B4N2PAs in Pmm2
functional: PET-MAD-S 1.6 (machine-learned potential)
ΔE_f: -0.14 eV/atom

ZnHg2Be2S5 in I-4m2, #119
functional: PBE0
theoretical electronic band gap: 2.75 eV

Pt2NbSSe5 in P3m1, #156
functional: r2SCAN+rVV10
remark: without LO-TO splitting
highest Γ-point phonon frequency: 326 cm^-1

Mo2WTaP4 in Amm2, #38
functional: r²SCAN
cell volume per atom: 14.8 A^3/atom

CuAuCa2P2 in P-6m2, #187
functional: PBEsol+D3
theoretical electronic band gap: 0.00 eV

ordered NaAl0.5In0.5H4 in Amm2, #38
functional: DD-RSH-CAM
theoretical electronic band gap: 7.28 eV

Al2ZnNi3 in P4/mmm, #123
functional: LDA
ΔE_f: -0.58 eV/atom

NiPdAg3 in P2/m, #10
functional: PBEsol
cell volume per atom: 14.9 A^3/atom

V2Al in Cmcm, +3% biaxial strain in the (010) plane
functional: HSE06
remark: without LO-TO splitting
highest Γ-point phonon frequency: 378 cm^-1

AlBAs2 in R3m, #160, +1% biaxial strain in the (0001) plane
functional: PBEsol
cell volume per atom: 18.5 A^3/atom

WFe2 in Fd-3m
functional: MGGAC
D(E) averaged from about 0.2 eV below to about 0.2 eV above E_F: 0.803 states/eV per atom
spin polarization around the Fermi energy: 25.81 %
largest single-site spin moment (m_max): 2.692 μB

cubic perovskite HgCsF3
functional: PBEsol
remark: doubtful
reciprocal of the direction-averaged inverse hole effective mass: 0.848 m_e

AlFrO2 in Fd-3m, #227
functional: PBEsol
remark: doubtful
reciprocal of the direction-averaged inverse hole effective mass: 1.635 m_e

Pt3Ir6ZrHf2 in C2/m, #12, +1.5% biaxial strain in the (001) plane, other dimensions held
functional: PET-OMat-S (machine-learned potential)
ΔE vs. the undeformed cell: 13.20 meV per atom
mean in-plane normal stress in the tension-positive convention: 8.593 GPa

LiLa5S8 in I-4, #82
functional: mBEEF
cell volume per atom: 23.9 A^3/atom

CaKSb in P6_3/mmc, #194
functional: PBEsol
lowest optical phonon frequency at Γ (imaginary shown as negative): 79.72 cm^-1

GdLuO4 in Cm, #8
functional: PBEsol
cell volume per atom: 12.6 A^3/atom

PtCaN in P4_2/mmc, #131, +3% biaxial strain in the (110) plane
functional: HSE06
cell volume per atom: 17.4 A^3/atom

InPd in P6_3/mmc, #194, on the lattice of AuIn
functional: SevenNet-0 (machine-learned potential)
remark: without LO-TO splitting
highest Γ-point phonon frequency: 144 cm^-1

LaInSiSn in Pmmm, on the lattice of LaInGaSn
functional: HSE06
remark: doubtful
average Fermi velocity: 7.667 10⁵ m/s

TaK3SeTe3 in R3m, #160, +0.8% uniaxial strain along [1-100]
functional: HSE06
lowest optical phonon frequency at Γ (imaginary shown as negative): 43.47 cm^-1

MoTi2Ge2 in C2/m, #12
functional: PET-MAD-S 1.6 (machine-learned potential)
lowest optical phonon frequency at Γ (imaginary shown as negative): 76.46 cm^-1

ordered In0.25Ga0.75P0.75As0.25 in Amm2, #38, -1% uniaxial strain along [001]
functional: HSE06
cell length a: 3.988 Å
unit-cell parameter b: 7.989 Å
unit-cell edge length c: 11.16 Å
ρ_calc: 4.594 g cm⁻³
average nearest-neighbor distance ⟨d_NN⟩: 2.394 Å
shortest As–neighbor distance in the first coordination shell: 2.466 Å

NaLiBe2Sb2 in P-3m1
functional: PBEsol
Debye temperature from elastic constants: 304.5 K